First-principles data

Calculations on a Ga atom (bonded to 5 O; 3.26 Å from the defect) at interstitial H (charge +1; as a hydroxyl; nearest metals Ga at 2.5 Å, Ga at 2.6 Å, Ga at 2.6 Å, Ga at 2.7 Å and Ga at 3.3 Å) in a-GaZnO (Ga:Zn = 5:1) with LAK on r2SCAN geometries (remark: such values missed their lab check; a learned potential made the glass; includes a lasting rearrangement of the glass) yield a ⁷¹Ga quadrupolar coupling constant C_Q of -16.1 MHz.